First-principles data

formula, space group, case, experiment, theory, remark, result
TaPO5, "P4/nmm, No. 129", "(100) facet, 9.7 Å thick film", -, DFT-PBEsol, -, ionization energy 7.57 eV
Pt2Al3, "P-3m1, No. 164", "neutral missing Al atom (v_Al) (6-fold site), calculated in a cell of 30 atoms", -, DFT-PBEsol, -, density of states within about 0.4 eV of the Fermi level 0.227 states/eV per atom
ScTaO4 (scandium tantalate), "P-1, No. 2", -, -, DFT-r2SCAN, -, lattice constant a 5.001 Å; lattice constant b 5.123 Å; lattice constant c 5.219 Å; density 7.306 g/cm³; mean distance to the nearest neighbour 1.982 Å; shortest distance between two atoms 1.890 Å
Nb2TiVO8, Cm, -, -, DFT-r2SCAN, doubtful: it includes the strain energy of another functional's geometry, energy of formation -2.90 eV/atom
NaPd3, "I4/mmm, No. 139", "Pt-on-Pd substitution (Pt_Pd) (site 1 of 2), 1 out of 24", -, PET-OMat-S (machine-learned potential), -, substitution energy -0.03 eV
BaFe2Al9, P6/mmm, "Co substituting for Fe, 1 in 4", -, SevenNet-0 (machine-learned potential), -, substitution energy -0.38 eV
Ga8Te3SeS4, -, sheet, -, DFT-PBE, -, mean electron mass 0.20 m_e
Mn2SbBi, "P-6m2, No. 187", -, -, SevenNet-0 (machine-learned potential), -, energy of formation 0.10 eV/atom
CoNiRu, "Imm2, No. 44", -, -, RPBE, -, density of states within about 0.2 eV of the Fermi level 1.249 states/eV per atom; mean Fermi velocity 2.503 10⁵ m/s
ordered In0.4Ga0.2Al0.4As, "R3m, No. 160", "(11-20) facet, 8.4 Å thick film", -, DFT (LDA), doubtful: it includes the strain energy of another functional's geometry, surface energy 0.71 J/m2
TiCrN2, "P4/mmm, No. 123", -, -, MACE-MPA-0 (machine-learned potential), -, volume 8.8 Å³/atom
Ge5SiN8, F-43m, "Al substituting for Ge (4-fold site), 1 in 10", -, PBE+D3, "doubtful: the moment doesn't fit the electron count, so bands are partly filled on this k-mesh", net spin moment of the cell 0.779 μB; largest spin moment on one atom 0.091 μB
AuCu2Sn3, "C2/m, No. 12", -, -, PET-OMAD-S (machine-learned potential), -, lowest optical phonon at the zone centre (negative if imaginary) 35.84 cm⁻¹
Ru2Ni2Cu, "C2/m, No. 12", "(001) facet, 5.4 Å thick film", -, DFT-PBEsol, -, density of states within about 0.2 eV of the Fermi level 2.217 states/eV per atom
TlAlSSe, "R3m, No. 160", "neutral antisite Al on the Se sublattice (Al_Se), 28-atom simulation cell, with respect to the elemental phases", -, DFT-PBE, doubtful: it includes the strain energy of another functional's geometry, defect formation energy 3.37 eV
Mg4Ge2SnSiN8, P1, -, -, PET-OMAD-S (machine-learned potential), -, bulk modulus 147 GPa
LaYNb2O8, "C2, No. 5", "neutral Li at an interstitial site (Li_i), calculated in a cell of 24 atoms", -, RPBE, -, net spin moment of the cell 0.960 μB; largest spin moment on one atom 0.288 μB
CuSn4, "Ccce, No. 68", "(110) facet, 11.1 Å thick film", -, DFT-PBEsol, -, work function 4.21 eV
Na2LiBi3S6, "C2/m, No. 12", -, -, PET-OMat-S (machine-learned potential), doubtful: the cell and its end members may not have kept one structure, energy of mixing from NaBiS2 and LiBiS2 in the R-3m structure 6.854 meV/atom
Sc2AlInN4, Cm, "(010) surface, 4.7 Å film", -, r2SCAN+D3(BJ)-ATM, -, electron affinity 3.09 eV
Nb2C (diniobium carbide), -, "film with its surfaces parallel to the (10-10) planes, ~8 Å thick", -, DFT-PBE, -, density of states within about 0.2 eV of the Fermi level 0.854 states/eV per atom
ZrN (zirconium nitride), "P6_3/mmc, No. 194", "(10-10) facet, 11.1 Å thick film", -, DFT-PBE, -, mean distance to the nearest neighbour 2.255 Å; distance between the film's outermost nuclei 9.556 Å; shortest distance between two atoms 2.181 Å
cubic germanium telluride, "Fm-3m, No. 225", "(100) facet, 6.0 Å thick film", "bulk GeTe (R3m): optical gap 0.8 eV (crystalline, approximate absorption edge, probably Burstein-shifted above the true gap)", DFT-r2SCAN, -, calculated band gap 0.54 eV
TiP-type HfP, P63/mmc, "neutral Hf vacancy, 32-atom cell, Hf-rich", -, r2SCAN+D3(BJ)-ATM+SOC, doubtful: it includes the strain energy of another functional's geometry, defect formation energy 3.40 eV
ordered GaTe0.25Se0.625S0.125, "P3m1, No. 156", -, -, PBE+D3(BJ), -, calculated widest gap near the Fermi level 0.388 eV; calculated gap between filled and empty levels 0.388 eV
Bi5SbTe9, "Cm, No. 8", "two-dimensional structure, 1L", -, rVV10, -, cleavage energy 0.42 J/m2
GeSiCSn, "P3m1, No. 156", "(11-20) facet, 7.4 Å thick film", -, PBE+D3(BJ), doubtful: it includes the strain energy of another functional's geometry, surface energy 1.02 J/m2
IrCu, R-3m, -, -, DFT-r2SCAN, -, volume 13.2 Å³/atom
Ba2Pb2Zr3NbO12, "I4mm, No. 107", -, -, RPBE, doubtful: it includes the strain energy of another functional's geometry, energy of mixing from BaPbNb2O6 and BaPbZr2O6 in the P4/mmm structure 15.85 meV/atom
ScBiSb2Se3Te3, Pm, "sheet, 2 layers", -, PBE+D3(BJ), -, cleavage energy 0.46 J/m2
SnSi2O6, "C2/c, No. 15", "(001) facet, 5.1 Å thick film", -, DFT (LDA), -, electron affinity 5.34 eV
orthorhombic TiNiSi, -, "(100) facet, 9.2 Å thick film", -, DFT (LDA), -, calculated band gap 0.00 eV